Simulation summary

| Crystal | Space group | Case | Method | Remark | Result |
|---|---|---|---|---|---|
| NaCaPbNbO6 | F-43m | on the lattice of NaSrPbNbO6 | DFT-PBEsol | - | electron effective mass 0.30 mₑ |
| vacancy-ordered double perovskite Rb2PtCl6 | Fm-3m | +1% biaxial strain in the (001) plane | DFT (r2SCAN) | without LO-TO splitting | ω_max(Γ) 337 cm⁻¹ |
| Al8SiCN4S2 | No. 38 | uniaxial strain ε = -1.5% along [100] | DFT-PBEsol | - | average volume per atom 14 Å^3/atom |
| BaCo2Ge | No. 194 | at p = 3 GPa | DFT (r2SCAN) | doubtful | net magnetization 0.8 Bohr magnetons per atom |
| ScCu4Sn | No. 216 | - | DFT-PBEsol | - | heat of formation -0.2 eV per atom |
| Y12InSn3 | P4/mmm | - | DFT (r2SCAN) | - | average volume per atom 28 Å^3/atom |
| Ag5Au2 | No. 139 | biaxially strained by -2% in the (100) plane | hybrid DFT (HSE06) | - | calculated energy gap 0.0 eV |
| AgZnTaO4 | No. 82 | - | DFT (r2SCAN) | - | average volume per atom 17 Å^3/atom |